* PbS3Se2Zn4 (space group C2/m, no. 12): r2SCAN crystallographic density Dx 6.047 g/cm³, mean nearest-neighbour (NN) spacing 2.531 angstrom, unit-cell parameter a 12.41 angstrom, unit-cell parameter b 3.716 angstrom, lattice constant c 9.670 angstrom, lattice parameter β (conventional cell) 117.1 deg
* ClFH8N2 (space group F-43m, no. 216): MS2 orientationally averaged effective hole mass (harmonic average) 2.066 mₑ